crystal	space group	theory	remark	result
Rh4Pt2Sn2B	I4/mmm	r2SCAN	-	width of hyperbolic range 0.00 eV; mean interband ε2 from 800 to 2500 nm 32
TaPd5Pt6	Immm	r2SCAN	-	resistivity times mean free path along worst axis 12.1 ×10⁻¹⁶ Ω m²
Hf3Ag5	P4/mmm	r2SCAN	-	reflectance (450 nm) 61 %; reflectance (550 nm) 70 %; reflectance (633 nm) 63 %; reflectance (650 nm) 63 %
GdV2Al20	Fd-3m	r2SCAN	-	log moment slope with log volume 0.03; hydrostatic bulk modulus 100 GPa
Hf4Ir2Cu3	P-3m1	r2SCAN	-	absorption of a small sphere in water (400 to 700 nm) 18 μm²/μm³; absorption of a small sphere in water (700 to 1350 nm) 4.7 μm²/μm³
Tl2AgGdI6	P-3	r2SCAN+rVV10	-	electron density of states mass 11 m_e; effective density of conduction states at 300 K 9.7e+20 per cm³; distance to the next conduction band of its spin 0.04 eV; distance to the conduction bottom of the other spin 0.46 eV; hole mass 0.98 m_e; hole density of states mass 2.5 m_e
Ba2Ag3Sb5	C2/c	r2SCAN+rVV10	-	nearest neighbours (Ag–Sb) 2.72 Å; nearest neighbours (Ba–Ag) 3.46 Å
MnSb4Se7	C2/m	r2SCAN+rVV10	-	volume 26.5 Å³/atom
BaTbMn2O6	Cmmm	r2SCAN+U	4f levels left out	net moment without 4f moments 7 μB per formula unit; magnetisation without 4f moments 0.70 T; spin polarisation at Fermi level percent without 4f moments 100
CoSb2F8	C2/m	r2SCAN+U+rVV10	-	mean Bader basin volume (Co) 9.9 Å³; mean Bader basin volume (Sb) 19.7 Å³; mean Bader basin volume (F) 14.6 Å³
InGa2Ge	R-3m	r2SCAN	-	mean Bader basin volume (In) 25.3 Å³; mean Bader basin volume (Ga) 19.4 Å³; mean Bader basin volume (Ge) 21.7 Å³
Sr8SnBi5	I-4	r2SCAN+rVV10	-	calculated band gap with spin-orbit coupling 0.00 eV
Ni3VTe2Se2	Cmm2	r2SCAN	-	mean spins with what they induce (V) 2.51 μB
KIn(TeO3)2	Pnma	HSE06	-	calculated least direct gap 4.11 eV; calculated band gap with spin-orbit coupling 4.10 eV; calculated least direct gap with spin-orbit coupling 4.10 eV
Mg4Ni7Ge6	Im-3m	r2SCAN	-	elastic constant (C11) 224 GPa; elastic constant (C12) 69.5 GPa; elastic constant (C44) 77.9 GPa
IrBiSb	P21/c	r2SCAN shifted to the HSE06 gap	-	refractive index at 589 nm (along b) 4.25; refractive index at 589 nm (at 40° from a) 4.51; refractive index at 589 nm (at 15° from c) 4.68